Computed values

DFT (LDA) predicts that trigonal Zr3SeTe5 (P3m1) has a theoretical band gap of 0.00 eV.

DFT (r2SCAN) predicts that tetragonal AgCu5 (P4/mmm) (+1.5% [110] uniaxial strain, lateral dimensions fixed) has a theoretical band gap of 0.00 eV.

hybrid DFT (HSE06) predicts that La2CdCu (P4/mmm) has a theoretical band gap of 0.00 eV.

DFT (r2SCAN) gives rhombohedral Re4S4Te3Se (R3m) (remark: doubtful: the gap is so narrow that the bands may be crossed or inverted) a theoretical band gap of 0.13 eV.